Calculated properties

| Crystal | Symmetry | Method | Result |
|---|---|---|---|
| Y3Ni5Si | Imma | DFT (r2SCAN) | mean Y Bader volume 14.9 Å^3; mean Ni Bader volume 17.6 Å^3; mean Si Bader volume 13.8 Å^3 |
| tetragonal Cu4 Fe1 Ni15 | P4/mmm, tetragonal | DFT (r2SCAN) | mean Fe Bader volume 9.9 Å^3; mean Ni Bader volume 10.8 Å^3; mean Cu Bader volume 10.5 Å^3 |
| Na5AgI6 | C2/m | r²SCAN+rVV10 | mean Na Bader volume 10.1 Å^3; mean Ag Bader volume 21.7 Å^3; mean I Bader volume 51.6 Å^3 |
| trigonal Al1 Ir1 O6 Pb1 | P$\bar{3}$1c, trigonal | DFT (r2SCAN) | mean Pb Bader volume 14.8 Å^3; mean Al Bader volume 3.1 Å^3; mean Ir Bader volume 11.0 Å^3; mean O Bader volume 12.2 Å^3 |
| monoclinic Cd2 Cs2 S4 Sr1 | C2/m, monoclinic | r²SCAN+rVV10 | mean Cs Bader volume 37.7 Å^3; mean Sr Bader volume 18.6 Å^3; mean Cd Bader volume 19.6 Å^3; mean S Bader volume 33.5 Å^3 |
| tetragonal Ca1 La2 Pt2 | P4/mbm, tetragonal | DFT (r2SCAN) | mean Ca Bader volume 17.6 Å^3; mean La Bader volume 23.9 Å^3; mean Pt Bader volume 32.7 Å^3 |
| orthorhombic F7 H4 N1 Sn1 Zr1 | Pmna, orthorhombic | DFT (r2SCAN) | mean N Bader volume 15.7 Å^3; mean H Bader volume 2.5 Å^3; mean Zr Bader volume 9.3 Å^3; mean Sn Bader volume 24.0 Å^3; mean F Bader volume 14.2 Å^3 |
| monoclinic C$_{12}$H$_{16}$INO$_{2}$S | P2$_{1}$, monoclinic | r²SCAN+rVV10 | mean C Bader volume 9.8 Å^3; mean H Bader volume 6.6 Å^3; mean O Bader volume 17.5 Å^3; mean N Bader volume 11.7 Å^3; mean S Bader volume 5.6 Å^3; mean I Bader volume 47.4 Å^3 |
| rhombohedral Mg17 Sr2 | R$\bar{3}$m, rhombohedral | DFT (r2SCAN) | mean Sr Bader volume 23.8 Å^3; mean Mg Bader volume 20.9 Å^3 |
| C4H10Cl2S2Zn | P21/c | r²SCAN+rVV10 | mean Zn Bader volume 12.7 Å^3; mean C Bader volume 9.8 Å^3; mean H Bader volume 6.2 Å^3; mean S Bader volume 22.4 Å^3; mean Cl Bader volume 33.1 Å^3 |
| monoclinic Ba1 I1 La1 O2 | P2$_{1}$/m, monoclinic | r²SCAN+rVV10 | mean Ba Bader volume 27.5 Å^3; mean La Bader volume 22.0 Å^3; mean O Bader volume 17.0 Å^3; mean I Bader volume 53.9 Å^3 |
| tetragonal Nb2 Pt1 Sn1 | P4/mmm, tetragonal | DFT (r2SCAN) | mean Nb Bader volume 15.2 Å^3; mean Pt Bader volume 22.1 Å^3; mean Sn Bader volume 18.4 Å^3 |
| LaAuO3 | P21/m | DFT (r2SCAN) | mean La Bader volume 19.2 Å^3; mean Au Bader volume 18.6 Å^3; mean O Bader volume 13.7 Å^3 |
| tetragonal Ca2 O1 Te1 | P4/nmm, tetragonal | DFT (r2SCAN) | mean Ca Bader volume 13.5 Å^3; mean O Bader volume 16.1 Å^3; mean Te Bader volume 48.6 Å^3 |
| tetragonal Ag1 Au7 Zn2 | I4/mmm, tetragonal | DFT (r2SCAN) | mean Ag Bader volume 15.2 Å^3; mean Au Bader volume 20.3 Å^3; mean Zn Bader volume 11.7 Å^3 |
| cubic Co4 Hf1 Ru1 | F$\bar{4}$3m, cubic | DFT (r2SCAN) | mean Hf Bader volume 12.4 Å^3; mean Co Bader volume 11.7 Å^3; mean Ru Bader volume 17.4 Å^3 |
| orthorhombic Ag3 Se4 V1 | Pmn2$_{1}$, orthorhombic | r²SCAN+rVV10 | mean Ag Bader volume 22.5 Å^3; mean V Bader volume 11.2 Å^3; mean Se Bader volume 29.8 Å^3 |
| LiInP2O7 | P21 | DFT (r2SCAN) | mean Li Bader volume 3.5 Å^3; mean In Bader volume 11.3 Å^3; mean P Bader volume 2.8 Å^3; mean O Bader volume 16.6 Å^3 |
| YMnSn2 | Pbam | DFT (r2SCAN) | mean Y Bader volume 17.1 Å^3; mean Mn Bader volume 15.5 Å^3; mean Sn Bader volume 30.0 Å^3 |
| monoclinic Ge2 Ir1 Sr2 | C2/m, monoclinic | DFT (r2SCAN) | mean Sr Bader volume 20.2 Å^3; mean Ir Bader volume 28.3 Å^3; mean Ge Bader volume 27.9 Å^3 |
| tetragonal Cu1 Ga2 La1 Ni1 | P4/nmm, tetragonal | DFT (r2SCAN) | mean La Bader volume 21.6 Å^3; mean Ni Bader volume 15.7 Å^3; mean Cu Bader volume 17.2 Å^3; mean Ga Bader volume 17.5 Å^3 |
| monoclinic C$_{7}$H$_{7}$Br | P2$_{1}$, monoclinic | r²SCAN+rVV10 | mean C Bader volume 10.7 Å^3; mean H Bader volume 6.4 Å^3; mean Br Bader volume 36.0 Å^3 |
| YSc2MgIn4 | R-3m | DFT (r2SCAN) | mean Y Bader volume 17.5 Å^3; mean Sc Bader volume 14.0 Å^3; mean Mg Bader volume 7.4 Å^3; mean In Bader volume 33.9 Å^3 |
| monoclinic Cs3 Sb2 Te6 Y1 | C2/m, monoclinic | r²SCAN+rVV10 | mean Cs Bader volume 40.2 Å^3; mean Y Bader volume 16.9 Å^3; mean Sb Bader volume 25.5 Å^3; mean Te Bader volume 46.5 Å^3 |
| tetragonal Co6 Fe1 | I4/mmm, tetragonal | DFT (r2SCAN) | mean Fe Bader volume 10.7 Å^3; mean Co Bader volume 11.2 Å^3 |
| tetragonal Hf2 In1 Ru3 | P4/mmm, tetragonal | DFT (r2SCAN) | mean Hf Bader volume 12.6 Å^3; mean Ru Bader volume 19.8 Å^3; mean In Bader volume 15.7 Å^3 |
| CsGdZnTe3 | Cmcm | r²SCAN+rVV10 | mean Cs Bader volume 39.1 Å^3; mean Gd Bader volume 18.5 Å^3; mean Zn Bader volume 16.6 Å^3; mean Te Bader volume 47.3 Å^3 |
| Mg8NiIr2 | C2/m | DFT (r2SCAN) | mean Mg Bader volume 6.7 Å^3; mean Ni Bader volume 41.5 Å^3; mean Ir Bader volume 48.4 Å^3 |
| tetragonal B1 Cu1 Gd1 O5 Ra1 | P4bm, tetragonal | r²SCAN+U | mean Ra Bader volume 24.9 Å^3; mean Gd Bader volume 14.0 Å^3; mean Cu Bader volume 10.0 Å^3; mean B Bader volume 1.4 Å^3; mean O Bader volume 13.0 Å^3 |
| Y2RuGa3 | P63/mmc | DFT (r2SCAN) | mean Y Bader volume 15.8 Å^3; mean Ru Bader volume 22.6 Å^3; mean Ga Bader volume 19.0 Å^3 |
| monoclinic C$_{6}$H$_{18}$Cl$_{4}$P$_{2}$Si | P2$_{1}$/c, monoclinic | r²SCAN+rVV10 | mean Si Bader volume 5.0 Å^3; mean C Bader volume 12.4 Å^3; mean P Bader volume 10.5 Å^3; mean H Bader volume 6.4 Å^3; mean Cl Bader volume 29.9 Å^3 |
| orthorhombic Ga6 Hf3 Mn2 | Pmmn, orthorhombic | DFT (r2SCAN) | mean Hf Bader volume 15.2 Å^3; mean Mn Bader volume 13.6 Å^3; mean Ga Bader volume 18.1 Å^3 |